Computed values

Li3YBr6 [C2/m] by HSE → calculated lowest direct bandgap 5.29 eV